Calculated properties

r2SCAN+rVV10 predicts that K<sub>3</sub>AgTe in No. 161 has a heat of formation of -0.51 eV per atom. r2SCAN+rVV10 gives Pd4Pt2Au3Bi in I4/mmm a heat of formation of -0.11 eV per atom. r2SCAN meta-GGA gives Y<sub>2</sub>Ni<sub>2</sub>I in No. 194 a heat of formation of -0.72 eV per atom. r2SCAN meta-GGA predicts that LaAg<sub>3</sub>O<sub>4</sub> in No. 223 has a heat of formation of -1.24 eV per atom. r2SCAN meta-GGA predicts that SrAu<sub>5</sub> in No. 191 has a heat of formation of -0.48 eV per atom. r2SCAN meta-GGA predicts that Be<sub>2</sub>SiC<sub>2</sub> in No. 115 has a heat of formation of -0.25 eV per atom. r2SCAN meta-GGA gives Lu<sub>4</sub>MgAl<sub>6</sub>O<sub>16</sub> in No. 12 a heat of formation of -3.44 eV per atom. r2SCAN meta-GGA gives Zr(CO<sub>3</sub>)(OH)<sub>2</sub> in No. 4 a heat of formation of -1.99 eV per atom. DFT (PBEsol) predicts that Sc<sub>2</sub>NiRu<sub>2</sub>Si in No. 63 has a heat of formation of -0.69 eV per atom. r2SCAN meta-GGA gives ZrNTe in No. 129 a heat of formation of -1.21 eV per atom. r2SCAN meta-GGA predicts that Ca<sub>2</sub>TeO<sub>5</sub> in No. 62 has a heat of formation of -2.30 eV per atom. r2SCAN meta-GGA predicts that ordered Sn<sub>0.25</sub>Ge<sub>0.75</sub>O<sub>2</sub> in No. 71 has a heat of formation of -1.79 eV per atom. HSE06 hybrid DFT gives ordered BeGe<sub>0.5</sub>Si<sub>0.5</sub>P<sub>2</sub> in No. 82 a heat of formation of -0.40 eV per atom. r2SCAN+rVV10 predicts that LiZnGeVN<sub>4</sub> in No. 82 has a heat of formation of -0.67 eV per atom. r2SCAN+rVV10 predicts that BaLaRhPd in No. 59 has a heat of formation of -0.62 eV per atom. r2SCAN meta-GGA gives LiMnAl<sub>2</sub> in No. 123 a heat of formation of -0.21 eV per atom. r2SCAN meta-GGA predicts that Ba<sub>2</sub>Pd<sub>5</sub>Ge<sub>4</sub> in No. 64 has a heat of formation of -0.71 eV per atom. r2SCAN meta-GGA gives Lu<sub>2</sub>BeO<sub>4</sub> in No. 62 a heat of formation of -3.54 eV per atom. r2SCAN meta-GGA predicts that ordered Ni<sub>4</sub>Ga<sub>0.5</sub>Al<sub>0.5</sub> in No. 194 has a heat of formation of -0.25 eV per atom. r2SCAN meta-GGA predicts that ScNbC<sub>2</sub> in No. 166 has a heat of formation of -0.74 eV per atom. r2SCAN+U predicts that Y<sub>4</sub>MnFe<sub>7</sub>O<sub>20</sub> in No. 3 has a heat of formation of -2.36 eV per atom. HSEsol predicts that Bi<sub>10</sub>Ge<sub>4</sub>O<sub>23</sub> in No. 1 has a heat of formation of -1.38 eV per atom. r2SCAN meta-GGA predicts that V<sub>5</sub>ReSi<sub>2</sub> in No. 134 has a heat of formation of -0.59 eV per atom. r2SCAN meta-GGA gives TiPt<sub>6</sub>Bi in No. 166 (ISPIN = 1) a heat of formation of -0.50 eV per atom.